First-principles data

- Mg3GeC2N6 [#12]: DFT (r2SCAN) average distance from C to its 2 nearest neighbors 1.233 Å, average distance from Ge to its 2 nearest neighbors 1.657 Å